Q: What does v2-sregTM give for a (010) slab of NbSi2C3 (space group No. 44) (9.7 Å film)?
A: The E_vac − E_F is 5.45 eV.

Q: What does r²SCAN+rVV10+SOC give for a freestanding sheet of Sb6S4Te5 (space group No. 8) (2 layers)?
A: The calculated direct gap E_g,dir is 0.487 eV.

Q: What does r²SCAN give for CoNi2Sb (space group No. 123)?
A: The density of states N(E) averaged over approximately E_F ± 0.4 eV is 0.835 states/eV per atom.

Task: estimate the HSE06@PBE result for a (10-10) film of CdSe (about 11 Å thick, with S for the outermost Se).
Answer: ionization potential 6.42 eV

Task: estimate the GGA-PBEsol result for Bi_Se in AgInSe2 (space group No. 166) (12.5% Bi).
Answer: density of states N(E) averaged over approximately E_F ± 0.4 eV 0.336 states/eV per atom

Task: estimate the r²SCAN+D3(BJ) result for HfZrS4 (space group No. 15).
Answer: a-axis length 11.72 angstrom, unit-cell parameter b 7.301 angstrom and c lattice constant 6.321 angstrom

Q: What does HSE give for CoTeO3 (space group No. 62) (remark: not the ground state)?
A: The ΔH_f is -1.19 eV/atom.

Task: estimate the GGA-PBEsol result for Ta substituting for Zr (site 2 of 3) in Zr3W3Al2C4 (space group P3m1) (1 in 12).
Answer: ΔE_sub 0.22 eV

Task: estimate the GGA-PBEsol result for PdNiCu2 (space group No. 166) (remark: without LO-TO splitting).
Answer: ω_max(Γ) 283 1/cm

Q: What does HSE give for Ni_Au (4-fold site) in InAu7Ge2 (space group No. 139) (14.3% Ni)?
A: The density of states N(E) averaged over approximately E_F ± 0.4 eV is 0.299 states/eV per atom.

Q: What does r²SCAN give for a (110) slab of Zr3In2Al (space group No. 123) (8.7 Å film)?
A: The density of states N(E) averaged over approximately E_F ± 0.2 eV is 0.939 states/eV per atom.

Task: estimate the HSE result for a neutral H interstitial in NiTaO4 (space group I41md) (36-atom cell) (remark: doubtful: the run may have ended in a false, metastable or unconverged electronic or spin state).
Answer: calculated E_gap (HOMO-LUMO) 0.000 eV